Calculated properties

According to G0W0@ωB97X-D3(BJ)//ωB97X-D3(BJ), gaseous AlH3(py) (name: trihydrido(pyridine)aluminium) (remark: not checked against measurements) has an IE of occupied level 14, numbered from the top with degenerate levels merged of 25.4 eV, an IE of occupied level 15, numbered from the top with degenerate levels merged of 26.4 eV and an IE of occupied level 16, numbered from the top with degenerate levels merged of 30.5 eV.

At the r²SCAN ΔSCF on HSE06 geometries level, a Si atom (bonded to 3 C at 1.90 to 1.91 Å and 1 Si at 2.59 Å; 2.8 Å from the defect's centre; 0.5 Å into the 4H-SiC from the interface at the Si face (0001) of 4H-SiC) at an O vacancy with added 2 H (charge +2; 1.2 Å into the amorphous SiO2 from the interface at the Si face (0001) of 4H-SiC) in a stack of SiO2 on 4H-SiC(0001) and (000-1) (remark: atoms' shifts narrowly missed their lab check; one small model of the interface; the passivant doesn't stay bonded at the defect; the frozen core made Si's shifts 12% too large in test molecules) shows an E_B(Si 2p, with defect) − E_B(Si 2p, same atom without defect) of 0.55 eV.

At the DFT (r2SCAN) level, single hydrogen atom at an oxygen vacancy site in amorphous Ga-Sn-Zn oxide, cation ratio Ga:Sn:Zn = 1:2:4 (Ga-bound H in charge state 0, bond length 1.55 Å, min. H···O separation 2.78 Å) (remark: a learned potential made the glass) shows a QTAIM charge of H of -0.38 e.

At the PBEsol on r²SCAN geometries level, the recoil ejection of GaCl from the surface of initially bare amorphous InGaZnO4, then modified (added HCl: 6.0 per nm²) (kick along the outward normal to the group GaCl as a whole with ligands that it shared with its neighbours, which has 4 Ga-O and 1 Cl-Zn bonds to the surface and whose Ga lies 3.52 Å below the highest atom, 1.16 nm² cell at 0 K) (remark: not checked against measurements; a learned potential made the glass) shows a neutral GaCl removal energy at frozen geometry of 9.58 eV.

At the hybrid DFT (HSE06) level, a near-interfacial O_i defect in the SiO2-on-Si(001) structure (model #2) (2.4 Å into the Si from interface 1, bonded to 2 Si at charge 0) (remark: one site in one model) shows a total spin magnetization in charge state 0 of 0.00 μ_B, a shortest interatomic distance from the O atom to a bonded neighbour, Si, charge state 0 of 1.646 Å and a partial charge of the oxygen atom from intrinsic atomic orbitals, charge state 0 of -0.91 e.

At the hybrid DFT (HSE06) level, the B_Si-Ge_Si associate in beta-silicon nitride (most favourable atomic arrangement for each defect charge) (remark: not checked against measurements) shows a (0/−1) level relative to the valence band maximum of 0.85 eV, a pressure coefficient of the energy separation from the VBM up to the (0/-1) level of -2 meV/GPa and a d(E_C − E_T)/dp, 0/-1 level of 16 meV/GPa.

At the rev-vdW-DF2 level, SiH2CH3 on Ni/Si-terminated NiSi(111) + 1.9 dmap/nm² precoverage (1.54 nm² cell, dmap: 1-dimethylamino-2-propoxide) (remark: the layer has a lower arrangement that the search missed) shows a total net Bader charge summed over the adsorbate atoms of -0.08 e, a work function change upon adsorption, ΔΦ of 0.59 eV and a highest-frequency harmonic mode of the adsorbate of 3008 cm-1.

At the optB88-vdW//rev-vdW-DF2 level, CH2* dissociation to CH* + H* over Si-precovered, Si-terminated TaSi2(10-12) (15.7 adatoms/nm²) (in-plane cell area 1.53 nm²) (remark: the same calculation in rev-vdW-DF2 missed its lab check on clean surfaces' barriers; the layer has a lower arrangement that the search missed; the barrier may be too high, as the path starts above the reactants' lowest state; the surface itself rearranges; the layer is metastable; only an estimate, as no saddle converged) shows a forward activation barrier from the adsorbed reactant of 1.97 eV and a difference in gas-referenced transition-state energy between the covered and clean surfaces (covered − clean) of 0.63 eV.

According to harmonic transition-state theory on RPBE//rev-vdW-DF2, the reaction Ti(CH3)Cl3* → Ti(CH2)Cl3* + H* on Al-terminated γ-TiAl(110) precovered with 8.8 Cl per nm² (in-plane cell area 1.37 nm²) (remark: the surface itself rearranges; the layer rearranges into a lower form than its reference; an adsorbed state may be short-lived; the layer has a lower arrangement that the search missed; counts from the reactant's rearranged layer; the search may have missed a lower arrangement of the layer; may include a further rebuilding of the surface; the layer is metastable; may be too fast, as any rise to the separated fragments isn't counted; the reactant is unbound in this method, so this means little) has a log10(k_f/s⁻¹) at 200 °C of -7.6, a log10(k_f/s⁻¹) at 300 °C of -4.2 and a log10(k_f/s⁻¹) at 400 °C of -1.8.

According to DFT (r2SCAN), a Fe_i center in α-gallium(III) nitride (spin state with total moment 5 μB for defect charge +3 and 4 μB for defect charge +2) (remark: one charge would lose its carrier to a band; from an extrapolated curve; such barriers missed their lab check, and real ones can be far lower) has a classical electron trapping barrier from configuration-coordinate potential energy curves, defect charge +3 before capture of 2.49 eV.

At the rev-vdW-DF2 level, Ru(C6H6)(chd) adsorbed on Al-terminated RuAl(100) precovered with 1.9 CH3CH(CH2)CH3 per nm² (1.61 nm² cell, chd: 1,3-cyclohexadiene) (remark: this method missed its lab check on clean surfaces; it binds differently on the clean surface) shows a change in adsorption energy relative to the clean surface (positive = weaker binding) of -0.15 eV.

At the r²SCAN on HSE06 geometries level, N on O's site next to N on O's site in theta-Al2O3 (C2/m) (charge -1, spin 1/2, on the O site with 3 Al at a mean 1.79 Å and the O site with 3 Al at a mean 1.79 Å, about C2h symmetry, nucleus: O with 3 Al at 1.78 to 1.87 Å, 2.92 Å from the atom with the most spin, mean of 4 alike) (remark: this charge is never the stable one) shows a ¹⁷O quadrupole coupling constant of 2.83 MHz and a net unpaired spin inside the atomic Voronoi polyhedron of 0.006 electrons.

According to DD-r²SCAN, the Al_Sc-N_O associate in cubic scandia (Ia-3) (most favourable atomic arrangement for each defect charge) (remark: the pair may not be bound; not checked against measurements) has a (0/−1) level relative to the valence band maximum of 3.13 eV, a pressure coefficient of the energy separation from the VBM up to the (0/-1) level of 7 meV/GPa and a d(E_C − E_T)/dp, 0/-1 level of 1 meV/GPa.

According to HSE06 on r²SCAN geometries, substitutional Cd on the Al site at a mixed-type threading dislocation with b = a + c in AlN (aluminum nitride) (P6_3mc) (b = 1/3⟨11-23⟩, line direction [0001], slip plane (1-100), lowest-energy core found, one defect every 10.0 Å along the line) (remark: not checked against measurements) has a thermodynamically stable defect charge state at the core, midgap Fermi level of -1 e, an equilibrium charge state q in the bulk for E_F = E_VBM + E_g/2 of -1 e, a (0/-1) transition level above the bulk valence band maximum for the defect at the dislocation core of 1.89 eV, a (+1/0) transition level above the bulk valence band maximum for the defect in bulk material of 0.31 eV and a (0/-1) transition level above the bulk valence band maximum for the defect in bulk material of 1.01 eV.

According to LAK on r²SCAN geometries, an O atom (bonded to 1 In and 2 Ga at 1.86 to 2.23 Å) in amorphous phase of In-Ga-Zn-O with 3:2:1 cation stoichiometry (defect-free quenched configuration #4) (remark: such values missed their lab check; a learned potential made the glass; the sign means little, as η is near 1) has an oxygen-17 quadrupolar coupling C_Q of -3.90 MHz.

At the hybrid DFT (HSE06) level, an N vacancy near the interface of Si3N4 on Si(111) (2.4 Å into the amorphous Si3N4 from interface 1, at a site bonded to 3 Si) (remark: one site in one model; one charge is only metastable; the defect moves or rebonds away from this site; this method missed its lab check) shows a 0/-1 trap level above the valence band edge of amorphous Si3N4 of 1.30 eV and a (0/-1) charge transition level below the CBM of amorphous Si3N4 of 3.14 eV.